Computed values

With DFT-r2SCAN, we obtain for a Zn atom (neighbours O at 1.97, 2.01, 2.04 and 2.09 Å; H at 1.81 Å; nearest metal Ga at 2.97 Å; 1.81 Å from the defect) at interstitial H (charge -1; as H on metal; nearest metals Zn at 1.8 Å, Zn at 2.0 Å, Ga at 2.0 Å, Ga at 2.8 Å and Zn at 3.1 Å) in amorphous InGaZnO4 cooled from the melt at 3 K/ps (remark: not checked against measurements; a learned potential made the glass; usually not the lowest form at this charge; without the cell's charged background, about 0.2 eV higher per unit of positive charge; with the core hole its sign may differ) an initial-state zinc 1s core-electron binding energy minus its mean value in the film without defects of -0.29 eV and a defect-induced initial-state shift in the Zn 1s binding energy of the same atom of -0.19 eV.